Crystal & Space group & Theory & Energy above the convex hull [meV per atom] & Cohesive energy (E$_{coh}$) [eV per atom] & Calculated density [g/cm3] & Formation energy E$_f$ calculated with spin–orbit coupling (SOC) [eV per atom] \\
\hline
rhombohedral K$_2$Ge(IO$_3$)$_6$ & R$\bar{3}$ & r2SCAN meta-GGA & 0.0 & 3.10 & 4.86 & -0.709 \\